Simulation summary

Al(acac)Cl2 adsorbed on Al/Sc-terminated Al3Sc(111) (acac: acetylacetonate) was studied in RPBE//rev-vdW-DF2 (remark: the same calculation in rev-vdW-DF2 missed its lab check), where its adsorption energy ΔE$_{ads}$ (exothermic negative) equals 0.10 eV and its ΔE$_f$ (vs. Al(s), CH$_4$(g), H$_2$O(g), HCl(g), H$_2$(g)) equals 2.34 eV.

the third transition state in the aqueous oxidation of the Ga-P bond of GaCl2(H2O)-PH2 (a cluster model of GaP) by H2O2 (3 further explicit waters, etchant at 1 mol/L, multistep oxidation; at this point: Ga-O forms) was studied in ωB97M-V/SMD//B3LYP-D4, where its Ga-P WBO (bond to leaving group) equals 0.71, its net atomic charge of the gallium centre from intrinsic atomic orbitals equals 0.82 e, its IAO charge on the leaving P equals 0.89 e and its Wiberg bond index of the forming Ga–O bond equals 0.15.

Within optB88-vdW//rev-vdW-DF2, atomic Cl adsorbed on Ir(111) precovered with 5.8 O per nm² (1.03 nm² cell) (remark: the same calculation in rev-vdW-DF2 missed its lab check on clean surfaces) is found to have an adsorption energy ΔE$_{ads}$ (exothermic negative) of -2.92 eV and a shift in adsorption energy vs. the clean surface (positive if weaker) of 0.20 eV.

Au incorporated on the Ga sublattice in wurtzite gallium nitride (P6$_3$mc) (net magnetization 1 μB (q = -1), 0 μB (q = -2)) was studied in HISS (remark: such barriers missed their lab check, and real ones can be far lower), where its classical electron-capture energy barrier from the crossing of the configuration-coordinate curves, initial charge -1 equals 0.36 eV, its ΔE$_b$ for e⁻ capture (Marcus), initial charge state -1 equals 0.31 eV and its Marcus hole-capture barrier, q = -2 equals 1.65 eV.

Within DFT-r2SCAN, an isolated 0.21 nm thick (001) slab of titanium disilicide (Fddd) (1 monolayer at 300 K, current in the [1$\bar{1}$0] direction, setting with a shortest and c longest) (remark: not checked against measurements; magnetic here, unlike the bulk, perhaps spuriously) is found to have a ballistic conductance per unit width at E − E$_F$ = -0.2 eV of 2.69 G₀/nm, a ballistic conductance per unit width at E − E$_F$ = -0.1 eV of 2.61 G₀/nm, a ballistic conductance per unit width at E − E$_F$ = +0.1 eV of 2.66 G₀/nm and a ballistic conductance per unit width at E − E$_F$ = +0.2 eV of 3.29 G₀/nm.

Within r2SCAN+rVV10, Zn substituting for B in free-standing single-layer h-BN is found to have a stable charge state at midgap Fermi level of -1 e.

Within HSE06 on r2SCAN geometries, a Zn atom (bonded to 4 O; 3.85 Å from the defect) at interstitial H (charge -1; as H on metal; nearest metals Ga at 1.6 Å, In at 2.2 Å, Zn at 2.5 Å, In at 3.4 Å and Ga at 3.5 Å) in amorphous In-Ga-Zn oxide (In:Ga:Zn = 1:1:4) (remark: such values missed their lab check; a learned potential made the glass; usually not the lowest form at this charge; includes a lasting rearrangement of the glass; the sign means little, as η is near 1) is found to have a QCC C_Q for Zn-67 of -19.3 MHz.

An H atom (neighbours Ga at 1.67 Å (which has 4 O), Ga at 1.81 Å (4 O); nearest O at 2.28 and 2.35 Å) at interstitial H (charge -1; as H on metal; nearest metals Ga at 1.7 Å, Ga at 1.8 Å, Ga at 2.5 Å, In at 2.8 Å and Ga at 3.2 Å) in amorphous InGaZnO$_4$ quenched at 270 K/ps was studied in HSE06 on r2SCAN geometries (remark: such values missed their lab check, which had only other elements; a learned potential made the glass; usually not the lowest form at this charge; includes a lasting rearrangement of the glass), where its ²H C_Q equals 0.055 MHz and its EFG asymmetry parameter η equals 0.67.

Within rev-vdW-DF2//r2SCAN+rVV10, tBuNH2 adsorbed on α-cristobalite SiO2(101) with 4.9 single silanols per nm² (coverage 0.61 × 10¹⁴ cm⁻², molecular state) (remark: the same calculation in r2SCAN+rVV10 missed its lab check) is found to have an adsorbate binding energy E$_b$ (more negative = stronger binding) of -0.94 eV.

antipolar orthorhombic (Pbca) Hf0.5Zr0.5O2 (clamped to the polar phase's (001) plane at 0% biaxial strain, in its own lowest orientation, one quasi-random Hf16Zr16O64 cell) was studied in r2SCAN+rVV10, where its average AIM (Bader) charge of Hf equals 2.73 e, its average AIM (Bader) charge of Zr equals 2.69 e and its average AIM (Bader) charge of O equals -1.36 e.

Within r2SCAN + Landauer transport, interstitial F at the asymmetric 70° grain boundary (10 -6 -4 1)/(8 -6 -2 -9) in hcp Ru (site ranked 57 of 79 from the most stable by a learned potential, 0.99 solute atoms per nm²) (remark: this method missed its lab check on pure metals' clean boundaries; it moved off that site as it relaxed) is found to have a ΔRA relative to the clean boundary of 0.027 fΩ m², a specific resistance (resistance × area) of 0.786 fΩ m², an electron reflection coefficient R (mean), (10 $\bar{6}$ $\bar{4}$ 1) side incidence of 52.5 %, an electron reflection coefficient R (mean), (8 $\bar{6}$ $\bar{2}$ $\bar{9}$) side incidence of 58.2 % and an area-normalized Landauer conductance of 0.7043 ×10¹⁵ S/m².

Hf$_{0.5}$Zr$_{0.5}$O$_2$:(Ca,W) in the polar Pca2₁ phase, on 6.25% and 6.25% of cation sites respectively (no applied stress, one SQS realization with cell contents Hf$_{14}$Zr$_{14}$Ca$_2$W$_2$O$_{64}$) was studied in DFT-PBEsol, where its average clamped static dielectric constant equals 25.8, its ε$_{11}$^S (static, a = long axis) equals 22.4, its clamped static relative permittivity along b equals 28.5 and its κ along the polar axis c (static, fixed strain) equals 26.3.